Calculated properties

| Compound | Space group | Functional | Enthalpy of formation [eV/atom] | lab value |
|---|---|---|---|---|
| F4V | Pnnm | r2SCAN+U+rVV10 | -2.96 | F4V (P21/c): formation enthalpy -335.4 kcal/mol (298 K) |
| ScSn2Y3 | Ibam | DFT-r2SCAN | -0.72 | - |
| Cs5ISe2 | I4/mcm | r2SCAN+rVV10 | -1.41 | - |
| AlPd8Ta2 | Immm | DFT-r2SCAN | -0.48 | - |
| CaCuAl6 | P4/mmm | DFT-r2SCAN | -0.21 | - |
| CoRuTaZn | F-43m | DFT-r2SCAN | -0.29 | - |
| CuF6Te | P-1 | r2SCAN+U | -1.99 | - |
| YMn2Pd9 | P4/mmm | DFT-r2SCAN | -0.52 | - |